Calculations on the gas-phase ligand exchange IrCl(CO)3 + Al(C2H5)3 → Ir(C2H5)(CO)3 + Al(C2H5)2Cl with PW6B95-D3(BJ)//ωB97X-D3(BJ) (remark: not checked against measurements) yield a singlet TS enthalpy relative to isolated reactants (T = 298 K) of -45.8 kJ mol⁻¹.
Calculations on a single Ag_Si substitutional defect in the first atomic layer of tetragonal MoSi<sub>2</sub>(110) with mixed Mo/Si termination with rev-vdW-DF2 (remark: this method missed its lab check on pure metals; reference state: run without spin, though it may be magnetic) yield an E<sub>seg</sub> (vs. equivalent site 4.5 Å deep, negative when this site is preferred) of -2.39 eV.